Q: What does HSE06 hybrid DFT give for Au1 In1 Zr1(110) surface [F-43m] (11.3 Å thick film)?
A: The vacuum work function is 4.1 eV.